DFT results

Au2SbAsTe2 (space group #9), (110) face by r2SCAN+rVV10 => γ_surf 0.40 J/m^2
C54 titanium disilicide (space group #70), (101) face by r²SCAN => γ_surf 2.01 J/m^2
CdCs2GeTe4 (space group #5), (100) face by r2SCAN+rVV10 (remark: perhaps lowered by a distortion) => γ_surf 0.20 J/m^2
mitrofanovite Pt3Te4 (space group R-3m), (0001) surface by r2SCAN+rVV10 => γ_surf 0.32 J/m^2
Sn4GeSe5 (space group #62), (100) face by r2SCAN+rVV10 => γ_surf 0.27 J/m^2
Mo2B (space group Fddd), (113) surface by r²SCAN => γ_surf 3.28 J/m^2
Al2GaSb3 (space group #9), (33-1) face by r2SCAN+rVV10 => γ_surf 0.74 J/m^2
SnCuLi2 (space group #216), (111) face by r²SCAN => γ_surf 0.66 J/m^2
Ga2Ge2S7 (space group #36), (010) face by r²SCAN => γ_surf 0.18 J/m^2
SiO4S (space group #33), (100) face by r2SCAN+rVV10 (remark: perhaps lowered by a distortion) => γ_surf 0.79 J/m^2
ScBaSb2 (space group #14), (102) face by r2SCAN+rVV10 => γ_surf 0.62 J/m^2
AlZnBiSe4 (space group #126), (100) face by r2SCAN+rVV10 => γ_surf 0.35 J/m^2
Sc2SbTe (space group #166), (10-17) face by r2SCAN+rVV10 => γ_surf 0.80 J/m^2
W2Gd2O9 (space group #14), (010) face by r²SCAN => γ_surf 0.93 J/m^2
Sc5BiSe4 (space group #71), (001) face by r²SCAN => γ_surf 0.56 J/m^2
Sn2Na2S3 (space group #199), (110) face by r²SCAN => γ_surf 0.33 J/m^2